Simulation summary

Q: What does BEEF-vdW give for neutral V_In (site 2 of 4) in monoclinic In5 Te8 Zn1 (space group C2, No. 5) (28-atom supercell, referenced to the pure elements) (remark: doubtful: it includes the strain energy of another functional's geometry)?
A: The formation energy is 0.37 eV.

Q: What does r²SCAN give for a neutral Au-on-Pd antisite (next to 10 Au and 2 Pd) in Pd3Au7 (space group C2/m) (30-atom cell, Au-rich)?
A: The formation energy is -0.14 eV.

Q: What does vdW-DF3-opt2 give for a neutral Y-on-Sc antisite in YSc2InN (space group P4/mmm) (30-atom cell, from the pure elements) (remark: doubtful: it includes the strain energy of another functional's geometry)?
A: The formation energy is 0.21 eV.

Task: estimate the DFT-LDA result for a neutral Al-on-Ni antisite in NiAl5 (space group I4/mcm) (48-atom cell, Ni-rich) (remark: doubtful: it includes the strain energy of another functional's geometry).
Answer: formation energy 2.77 eV